Computed values

When Pd5SbSe (P4/mmm) is calculated with DFT (r2SCAN), the ε_1 at 633 nm is -4.3 and the imaginary permittivity ε″ at 633 nm is 15.